{"formula": "C2/m Ca3V2O8(100) on R3m GeTe(11-20)", "xc": "r2SCAN+rVV10 with HSE06 band edges", "E_v(Ca3V2O8) - E_v(GeTe) [eV]": -4.05, "E_c(Ca3V2O8) - E_c(GeTe) [eV]": 0.245}
{"formula": "As2S3(010) with a SnSe2(0001) overlayer", "xc": "r2SCAN+rVV10 with HSE06 band edges", "E_v(SnSe2) - E_v(As2S3) [eV]": -0.0795, "E_c(SnSe2) - E_c(As2S3) [eV]": -1.52}
{"formula": "BaO(100) with a SrTiO3(100) overlayer", "xc": "r2SCAN+rVV10 with HSE06 band edges", "E_v(SrTiO3) - E_v(BaO) [eV]": -0.156, "E_c(SrTiO3) - E_c(BaO) [eV]": -0.0468}
{"formula": "CoAl2O4(110) with a KMgF3(110) overlayer, fit 2", "xc": "r2SCAN+rVV10 with HSE06 band edges", "E_v(KMgF3) - E_v(CoAl2O4) [eV]": -4.55, "E_c(KMgF3) - E_c(CoAl2O4) [eV]": 0.159}
{"formula": "NdGaO3(100) with a CuCl(110) overlayer", "xc": "r2SCAN+rVV10 with HSE06 band edges", "remark": "4f levels left out", "E_v(CuCl) - E_v(NdGaO3) [eV]": 2.20, "E_c(CuCl) - E_c(NdGaO3) [eV]": -1.11}
{"formula": "YCuO2(11-20) with an InGaN2(100) [wurtzite (11-20)] overlayer, fit 2", "xc": "r2SCAN+rVV10 with HSE06 band edges", "E_v(InGaN2) - E_v(YCuO2) [eV]": 0.474, "E_c(InGaN2) - E_c(YCuO2) [eV]": -1.86}
{"formula": "Cu2WS4(001) with a MoO3(100) overlayer", "xc": "r2SCAN+rVV10 with HSE06 band edges", "E_v(MoO3) - E_v(Cu2WS4) [eV]": -2.14, "E_c(MoO3) - E_c(Cu2WS4) [eV]": -1.23}
{"formula": "trigonal SiO2(01-11) with a MgSb2O6(001) overlayer, fit 2", "xc": "r2SCAN+rVV10 with HSE06 band edges", "E_v(MgSb2O6) - E_v(SiO2) [eV]": 0.0675, "E_c(MgSb2O6) - E_c(SiO2) [eV]": -4.52}
{"formula": "I-42d AgInTe2(001) on F-43m CdTe(100), fit 2", "xc": "r2SCAN+rVV10 with HSE06 band edges", "E_v(AgInTe2) - E_v(CdTe) [eV]": 0.353, "E_c(AgInTe2) - E_c(CdTe) [eV]": -0.141}
{"formula": "MgTe(11-20) with a LiCl(100) overlayer", "xc": "r2SCAN+rVV10 with HSE06 band edges", "E_v(LiCl) - E_v(MgTe) [eV]": -3.40, "E_c(LiCl) - E_c(MgTe) [eV]": 1.38}
{"formula": "Li2PdO2(001) with a CaI2(0001) overlayer", "xc": "r2SCAN+rVV10 with HSE06 band edges", "E_v(CaI2) - E_v(Li2PdO2) [eV]": -1.67, "E_c(CaI2) - E_c(Li2PdO2) [eV]": -0.642}
{"formula": "cubic GaN(110) with a CaO(100) overlayer", "xc": "r2SCAN+rVV10 with HSE06 band edges", "E_v(CaO) - E_v(GaN) [eV]": -0.647, "E_c(CaO) - E_c(GaN) [eV]": 1.66, "lab value": "the interface of GaN with CaO: valence band offset = 1 eV (GaN's edge is the higher, film, XPS), conduction band offset = 2.5 eV (CaO's edge is the higher, film, XPS)"}